{"compound": "a-Hf0.83Lu0.12La0.05O0.766N0.766", "method": "r2SCAN with HSE06's shift", "remark": "a learned potential made the glass", "computed Tauc gap [eV]": 3.24, "refractive index at 633 nm": 2.459}
{"compound": "a-Si0.63Al0.37O1.004N0.541", "method": "r2SCAN with HSE06's shift", "remark": "a learned potential made the glass", "computed Tauc gap [eV]": 5.41, "refractive index at 633 nm": 1.732}
{"compound": "a-Ge15Sb22Te13Se50", "method": "r2SCAN with HSE06's shift", "remark": "a learned potential made the glass; this method failed a lab check: Tauc gap, between like materials", "computed Tauc gap [eV]": 1.26}
{"compound": "a-Ge40Te5Se55", "method": "r2SCAN with HSE06's shift", "remark": "a learned potential made the glass; this method failed a lab check: Tauc gap, between like materials", "computed Tauc gap [eV]": 1.33}
{"compound": "a-La0.95Hf0.05O1.206N0.213", "method": "r2SCAN with HSE06's shift", "remark": "a learned potential made the glass", "computed Tauc gap [eV]": 3.22, "refractive index at 633 nm": 2.194}
{"compound": "amorphous Si92Ge8 oxide", "method": "r2SCAN with HSE06's shift", "remark": "a learned potential made the glass", "computed Tauc gap [eV]": 6.69, "refractive index at 633 nm": 1.478}
{"compound": "a-Al0.46Ca0.25Sr0.22Si0.07O0.719N0.387", "method": "r2SCAN with HSE06's shift", "remark": "a learned potential made the glass", "computed Tauc gap [eV]": 3.62, "refractive index at 633 nm": 1.871}
{"compound": "a-As10Te90 (at.%)", "method": "r2SCAN with HSE06's shift", "remark": "a learned potential made the glass; this method failed a lab check: Tauc gap, between like materials", "computed Tauc gap [eV]": 0.561}
{"compound": "amorphous 85.7SiO2·8.6B2O3·5.7Al2O3", "method": "r2SCAN with HSE06's shift", "remark": "a learned potential made the glass", "computed Tauc gap [eV]": 7.57, "refractive index at 633 nm": 1.462}
{"compound": "a-Ag20Ge19Si11S50", "method": "r2SCAN with HSE06's shift", "remark": "a learned potential made the glass; this method failed a lab check: Tauc gap, between like materials", "computed Tauc gap [eV]": 1.56}
{"compound": "amorphous Si78Na22 oxide", "method": "r2SCAN with HSE06's shift", "remark": "a learned potential made the glass", "computed Tauc gap [eV]": 6.59, "refractive index at 633 nm": 1.468}
{"compound": "amorphous 64.8Al2O3·13K2O·7.4B2O3·14.8SiO2", "method": "r2SCAN with HSE06's shift", "remark": "a learned potential made the glass", "computed Tauc gap [eV]": 5.66, "refractive index at 633 nm": 1.585}
{"compound": "amorphous B70Na30 oxide", "method": "r2SCAN with HSE06's shift", "remark": "a learned potential made the glass", "computed Tauc gap [eV]": 6.79, "refractive index at 633 nm": 1.502}
{"compound": "amorphous 38.1Ta2O5·41.3HfO2·11.9La2O3·8.7Nb2O5", "method": "r2SCAN with HSE06's shift", "remark": "a learned potential made the glass", "computed Tauc gap [eV]": 4.69, "refractive index at 633 nm": 2.100}
{"compound": "amorphous 60ZrO2·17.6Bi2O3·22.4TiO2", "method": "r2SCAN with HSE06's shift", "remark": "a learned potential made the glass", "computed Tauc gap [eV]": 3.81, "refractive index at 633 nm": 2.300}
{"compound": "amorphous 33.3B2O3·66.7SiO2", "method": "r2SCAN with HSE06's shift", "remark": "a learned potential made the glass", "computed Tauc gap [eV]": 8.16, "refractive index at 633 nm": 1.462}
{"compound": "amorphous 61.3La2O3·27.4Nb2O5·11.3HfO2", "method": "r2SCAN with HSE06's shift", "remark": "a learned potential made the glass", "computed Tauc gap [eV]": 4.67, "refractive index at 633 nm": 2.102}
{"compound": "amorphous 50ZnO·20SiO2·20WO3·10MgO", "method": "r2SCAN with HSE06's shift", "remark": "a learned potential made the glass", "computed Tauc gap [eV]": 4.28, "refractive index at 633 nm": 1.859}